Calculated properties

K on Zn's site in wurtzite ZnO (space group P63mc) (charge 0, spin 1/2, about Cs symmetry, nucleus: Zn with 4 O at 1.93 to 2.04 Å, 2.04 Å from the atom with the most spin, mean of 2 alike) was studied in hybrid DFT (HSE06), where its ⁶⁷Zn electric quadrupole coupling e²qQ/h equals 26.2 MHz, its asymmetry parameter η equals 0.15, its ∫(ρ↑ − ρ↓) dV over the atom's Voronoi cell equals 0.001 electrons, its PAW-sphere s spin population of the atom equals -0.004 electrons, its p-projected spin magnetization within the atom's PAW sphere equals -0.007 electrons and its atomic d spin population ρd (PAW sphere) equals 0.011 electrons.